At the DFT (PBEsol) level, C2Ge6PbSi7 (space group #44) shows a lowest optical-branch frequency at the BZ center (negative for an imaginary mode) of 19.99 cm-1.